Q: What does PET-OMAD-S (machine-learned potential) give for Sn3BiSbSe6 (P312, No. 149) (remark: doubtful: the cell and its end members may not have kept one structure)?
A: The energy of mixing from Sn3Sb2Se6 and Sn3Bi2Se6 in the P-31m structure is 0.532 meV/atom.